With HSE06, we obtain for orthorhombic PdGe₂ (Cmce, #64) (+4.5% uniaxial strain along [001], other dimensions held) an average DOS within approximately ±0.4 eV of the Fermi level of 0.317 states/eV per atom, a total energy per atom referenced to zero strain of 18.95 meV per atom and a uniaxial stress σ (positive in tension) of 7.256 GPa.
Calculations on orthorhombic Ni₅PtFeMn (Amm2, #38) with HSE06 yield a volume per atom of 12 A^3/atom.